Simulation summary

Compound; Space group; Method; Computed energy band gap [eV]; lab value
germanium(IV) selenide; P41212; MS2; 1.35; GeSe2 (amorphous): optical gap 2.24 eV (298 K, approximate)